DFT results

We ran DFT-r2SCAN on GaIn2Zr4N2 (P3m1, no. 156) and found that its volume is 17.9 Å³ per atom.
When a (010) slab of SnGa7Mg16Ag8PS31 (Cm, no. 8) is calculated with DFT-r2SCAN, the surface energy is 0.58 J/m².
We ran r2SCAN, against HSE06's band edges on a Li-on-Zn substitution in AlZn2NaO4 (Pmn2_1, no. 31) and found that its defect's acceptor level, above the valence-band top is 1.35 eV and its defect's deepest level, from the nearer band edge is 1.35 eV.
We ran DFT-r2SCAN on Co3SeS (R3, no. 146) and found that its volume is 15.2 Å³ per atom.
We ran DFT-r2SCAN on PbMgTeO6 (P42nm) and found that its formation energy is -1.52 eV per atom.
When LaBi2SbS6 (P21/m) is calculated with r2SCAN+rVV10, the formation energy is -0.93 eV per atom.
When GaZnLuO4 (P2/m, no. 10) is calculated with DFT-r2SCAN, the formation energy is -2.53 eV per atom.
We ran DFT-r2SCAN on Ga12Ru4Mg (Amm2, no. 38) and found that its density is 7.36 g/cm³, its cohesive energy is 3.91 eV/atom and its states at Fermi level is 0.055 per eV per atom.